La₅AgZn₄ intermetallic, (110) slab, around 8 angstroms thick, outermost silver swapped out for gold by DFT (PBEsol) → density of states within about 0.2 eV of the Fermi level 0.968 states/eV per atom
Ba₅Se₄Te (Immm, no. 71) by DFT (PBEsol) → volume 36 Å³ per atom
Fe₂Pt intermetallic (Pnma, no. 62), neutral Fe vacancy (site 2 of 2), platinum-rich, 24 atoms/cell by r2SCAN meta-GGA (remark: doubtful: the cells may differ in a second way, such as a distortion that only some of them made, so their differences needn't come from the stated change) → defect formation energy 1.2 eV
FeAl2 (Fd-3m), neutral Al vacancy (12-fold site), 24-atom cell, Al-rich by SCAN+rVV10 (remark: doubtful: it includes the strain energy of another functional's geometry) → defect formation energy 2.5 eV